{"compound": "Ta4CN", "space_group": "P-3m1", "method": "r²SCAN", "300 K lattice-scattering resistivity in the basal plane [μΩ·cm]": 20.17, "c-axis electron-phonon resistivity at 300 K [μΩ·cm]": 13.81, "dimensionless electron–phonon coupling λel-ph": 0.481, "mean free path le of conduction electrons at 300 K [nm]": 6.992}
{"compound": "SrLuPt2Ga2", "space_group": "#164", "method": "r²SCAN", "300 K lattice-scattering resistivity in the basal plane [μΩ·cm]": 17.33, "c-axis electron-phonon resistivity at 300 K [μΩ·cm]": 71.06, "dimensionless electron–phonon coupling λel-ph": 0.507, "mean free path le of conduction electrons at 300 K [nm]": 5.775}
{"compound": "TiTa2Ir", "space_group": "#131", "method": "r²SCAN", "300 K lattice-scattering resistivity in the basal plane [μΩ·cm]": 30.67, "c-axis electron-phonon resistivity at 300 K [μΩ·cm]": 23.52, "dimensionless electron–phonon coupling λel-ph": 0.395, "mean free path le of conduction electrons at 300 K [nm]": 4.944}
{"compound": "CaSc2Pt3", "space_group": "P4/mmm", "method": "r²SCAN", "remark": "doubtful", "300 K lattice-scattering resistivity in the basal plane [μΩ·cm]": 9.104, "c-axis electron-phonon resistivity at 300 K [μΩ·cm]": 9.450, "dimensionless electron–phonon coupling λel-ph": 0.296, "mean free path le of conduction electrons at 300 K [nm]": 11.52}
{"compound": "MgPtPd2", "space_group": "#123", "method": "r²SCAN", "300 K lattice-scattering resistivity in the basal plane [μΩ·cm]": 12.73, "c-axis electron-phonon resistivity at 300 K [μΩ·cm]": 9.714, "dimensionless electron–phonon coupling λel-ph": 0.383, "mean free path le of conduction electrons at 300 K [nm]": 8.879}
{"compound": "TaW5Nb2", "space_group": "I4/mmm", "system": "on the lattice of TaW5Mo2", "method": "GGA-PBEsol", "300 K lattice-scattering resistivity in the basal plane [μΩ·cm]": 3.381, "c-axis electron-phonon resistivity at 300 K [μΩ·cm]": 3.413, "dimensionless electron–phonon coupling λel-ph": 0.199, "mean free path le of conduction electrons at 300 K [nm]": 24.18}
{"compound": "AlB2", "space_group": "#191", "method": "r²SCAN", "300 K lattice-scattering resistivity in the basal plane [μΩ·cm]": 4.194, "c-axis electron-phonon resistivity at 300 K [μΩ·cm]": 3.501, "dimensionless electron–phonon coupling λel-ph": 0.473, "mean free path le of conduction electrons at 300 K [nm]": 27.41}
{"compound": "SrNiCuSi", "space_group": "R3m", "system": "on the lattice of SrNiCuGa", "method": "GGA-PBEsol", "300 K lattice-scattering resistivity in the basal plane [μΩ·cm]": 11.42, "c-axis electron-phonon resistivity at 300 K [μΩ·cm]": 125.1, "dimensionless electron–phonon coupling λel-ph": 0.334, "mean free path le of conduction electrons at 300 K [nm]": 8.195}
{"compound": "ZrTi2Si2", "space_group": "#127", "method": "r²SCAN", "300 K lattice-scattering resistivity in the basal plane [μΩ·cm]": 33.43, "c-axis electron-phonon resistivity at 300 K [μΩ·cm]": 17.64, "dimensionless electron–phonon coupling λel-ph": 0.337, "mean free path le of conduction electrons at 300 K [nm]": 5.059}
{"compound": "Zr2TiAu", "space_group": "#131", "method": "r²SCAN", "300 K lattice-scattering resistivity in the basal plane [μΩ·cm]": 56.30, "c-axis electron-phonon resistivity at 300 K [μΩ·cm]": 58.13, "dimensionless electron–phonon coupling λel-ph": 0.609, "mean free path le of conduction electrons at 300 K [nm]": 3.369}
{"compound": "Sc6Sn2C", "space_group": "#164", "system": "cell parameters taken from Sc6Sn2O", "method": "GGA-PBEsol", "300 K lattice-scattering resistivity in the basal plane [μΩ·cm]": 59.10, "c-axis electron-phonon resistivity at 300 K [μΩ·cm]": 102.0, "dimensionless electron–phonon coupling λel-ph": 0.459, "mean free path le of conduction electrons at 300 K [nm]": 2.465}
{"compound": "BaNi2Cu3", "space_group": "P6/mmm", "method": "r²SCAN", "300 K lattice-scattering resistivity in the basal plane [μΩ·cm]": 18.86, "c-axis electron-phonon resistivity at 300 K [μΩ·cm]": 15.34, "dimensionless electron–phonon coupling λel-ph": 0.242, "mean free path le of conduction electrons at 300 K [nm]": 9.647}
{"compound": "SrPdP", "space_group": "#187", "method": "r²SCAN", "300 K lattice-scattering resistivity in the basal plane [μΩ·cm]": 15.22, "c-axis electron-phonon resistivity at 300 K [μΩ·cm]": 214.5, "dimensionless electron–phonon coupling λel-ph": 0.453, "mean free path le of conduction electrons at 300 K [nm]": 7.047}
{"compound": "PtCu2In", "space_group": "#119", "method": "r²SCAN", "300 K lattice-scattering resistivity in the basal plane [μΩ·cm]": 8.624, "c-axis electron-phonon resistivity at 300 K [μΩ·cm]": 5.210, "dimensionless electron–phonon coupling λel-ph": 0.280, "mean free path le of conduction electrons at 300 K [nm]": 14.77}
{"compound": "SrIn2", "space_group": "#129", "method": "r²SCAN", "300 K lattice-scattering resistivity in the basal plane [μΩ·cm]": 18.87, "c-axis electron-phonon resistivity at 300 K [μΩ·cm]": 399.0, "dimensionless electron–phonon coupling λel-ph": 0.238, "mean free path le of conduction electrons at 300 K [nm]": 13.24}
{"compound": "rock-salt TiN", "space_group": "Fm-3m", "system": "+2.4% biaxial strain in the (111) plane", "experimental value": "unstrained TiN (rock-salt, Fm-3m): resistivity 25 μΩ cm", "method": "r²SCAN", "300 K lattice-scattering resistivity in the basal plane [μΩ·cm]": 20.77, "c-axis electron-phonon resistivity at 300 K [μΩ·cm]": 19.18, "dimensionless electron–phonon coupling λel-ph": 0.840, "mean free path le of conduction electrons at 300 K [nm]": 3.186}
{"compound": "K", "space_group": "Im-3m", "system": "+1% biaxial strain in the (001) plane", "experimental value": "unstrained K (Im-3m): resistivity 6.29 μΩ cm (273 K, electrical conductivity), resistivity 7.19 μΩ cm (electrical conductivity), electron–phonon coupling constant 0.13 (recommended thermodynamic lambda)", "method": "GGA-PBEsol", "300 K lattice-scattering resistivity in the basal plane [μΩ·cm]": 6.156, "c-axis electron-phonon resistivity at 300 K [μΩ·cm]": 6.247, "dimensionless electron–phonon coupling λel-ph": 0.136, "mean free path le of conduction electrons at 300 K [nm]": 35.69}
{"compound": "NbTiB4", "space_group": "P6/mmm", "system": "on the lattice of ZrTiB4", "method": "GGA-PBEsol", "300 K lattice-scattering resistivity in the basal plane [μΩ·cm]": 6.918, "c-axis electron-phonon resistivity at 300 K [μΩ·cm]": 7.784, "dimensionless electron–phonon coupling λel-ph": 0.324, "mean free path le of conduction electrons at 300 K [nm]": 13.30}
{"compound": "ZrVB4", "space_group": "P6/mmm", "system": "1 + 1 superlattice", "method": "r²SCAN", "remark": "doubtful: two programs disagree under PBEsol", "300 K lattice-scattering resistivity in the basal plane [μΩ·cm]": 7.796}
{"compound": "Y3Cu", "space_group": "P4/mmm", "method": "r²SCAN", "300 K lattice-scattering resistivity in the basal plane [μΩ·cm]": 72.34, "c-axis electron-phonon resistivity at 300 K [μΩ·cm]": 225.8, "dimensionless electron–phonon coupling λel-ph": 0.894, "mean free path le of conduction electrons at 300 K [nm]": 1.704}
{"compound": "ZrCuGe", "space_group": "#129", "method": "r²SCAN", "300 K lattice-scattering resistivity in the basal plane [μΩ·cm]": 13.43, "c-axis electron-phonon resistivity at 300 K [μΩ·cm]": 17.24, "dimensionless electron–phonon coupling λel-ph": 0.260, "mean free path le of conduction electrons at 300 K [nm]": 10.86}
{"compound": "Y3Ru2Pt", "space_group": "P4/mmm", "system": "on the lattice of Y3Ru2Ni", "method": "r²SCAN", "300 K lattice-scattering resistivity in the basal plane [μΩ·cm]": 8.038, "c-axis electron-phonon resistivity at 300 K [μΩ·cm]": 5.026, "dimensionless electron–phonon coupling λel-ph": 0.135, "mean free path le of conduction electrons at 300 K [nm]": 24.72}
{"compound": "LaGe2", "space_group": "#166", "experimental value": "LaGe2 (phase not stated): resistivity 87 μΩ cm (298 K)", "method": "GGA-PBEsol", "300 K lattice-scattering resistivity in the basal plane [μΩ·cm]": 29.16, "c-axis electron-phonon resistivity at 300 K [μΩ·cm]": 54.32, "dimensionless electron–phonon coupling λel-ph": 0.400, "mean free path le of conduction electrons at 300 K [nm]": 5.090}
{"compound": "Zr3O", "space_group": "#182", "method": "GGA-PBEsol", "300 K lattice-scattering resistivity in the basal plane [μΩ·cm]": 153.4, "c-axis electron-phonon resistivity at 300 K [μΩ·cm]": 68.10, "dimensionless electron–phonon coupling λel-ph": 0.748, "mean free path le of conduction electrons at 300 K [nm]": 2.300}
{"compound": "BaZn", "space_group": "#123", "system": "cell parameters taken from BaMg", "method": "GGA-PBEsol", "300 K lattice-scattering resistivity in the basal plane [μΩ·cm]": 44.58, "c-axis electron-phonon resistivity at 300 K [μΩ·cm]": 45.15, "dimensionless electron–phonon coupling λel-ph": 0.692, "mean free path le of conduction electrons at 300 K [nm]": 3.805}
{"compound": "CdZr", "space_group": "P4/nmm", "method": "GGA-PBEsol", "300 K lattice-scattering resistivity in the basal plane [μΩ·cm]": 22.90, "c-axis electron-phonon resistivity at 300 K [μΩ·cm]": 28.95, "dimensionless electron–phonon coupling λel-ph": 0.580, "mean free path le of conduction electrons at 300 K [nm]": 7.038}
{"compound": "ScZrGe", "space_group": "#129", "method": "r²SCAN", "300 K lattice-scattering resistivity in the basal plane [μΩ·cm]": 36.70, "c-axis electron-phonon resistivity at 300 K [μΩ·cm]": 99.07, "dimensionless electron–phonon coupling λel-ph": 0.394, "mean free path le of conduction electrons at 300 K [nm]": 4.828}
{"compound": "Ni6Ge2Si", "space_group": "#189", "system": "-2% (0001) biaxial strain", "method": "GGA-PBEsol", "300 K lattice-scattering resistivity in the basal plane [μΩ·cm]": 21.93, "c-axis electron-phonon resistivity at 300 K [μΩ·cm]": 15.27, "dimensionless electron–phonon coupling λel-ph": 0.243, "mean free path le of conduction electrons at 300 K [nm]": 9.397}
{"compound": "Ti4GaSiC2", "space_group": "#187", "method": "r²SCAN", "300 K lattice-scattering resistivity in the basal plane [μΩ·cm]": 17.05, "c-axis electron-phonon resistivity at 300 K [μΩ·cm]": 33.77, "dimensionless electron–phonon coupling λel-ph": 0.251, "mean free path le of conduction electrons at 300 K [nm]": 9.195}
{"compound": "ScGa3Al2", "space_group": "P-3m1", "system": "on the lattice of YGa3Al2", "method": "GGA-PBEsol", "300 K lattice-scattering resistivity in the basal plane [μΩ·cm]": 18.86, "c-axis electron-phonon resistivity at 300 K [μΩ·cm]": 40.60, "dimensionless electron–phonon coupling λel-ph": 0.362, "mean free path le of conduction electrons at 300 K [nm]": 10.90}
{"compound": "NbWMo4", "space_group": "#156", "method": "r²SCAN", "300 K lattice-scattering resistivity in the basal plane [μΩ·cm]": 4.906, "c-axis electron-phonon resistivity at 300 K [μΩ·cm]": 4.966, "dimensionless electron–phonon coupling λel-ph": 0.292, "mean free path le of conduction electrons at 300 K [nm]": 16.82}
{"compound": "Hf2N", "space_group": "#141", "method": "GGA-PBEsol", "300 K lattice-scattering resistivity in the basal plane [μΩ·cm]": 43.39, "c-axis electron-phonon resistivity at 300 K [μΩ·cm]": 33.75, "dimensionless electron–phonon coupling λel-ph": 0.448, "mean free path le of conduction electrons at 300 K [nm]": 4.991}